DFT results

| formula | space group | method | shear modulus [GPa] | Young's modulus [GPa] |
|---|---|---|---|---|
| delafossite CuYO2 | R-3m | DFT (r2SCAN) | 37 | 101 |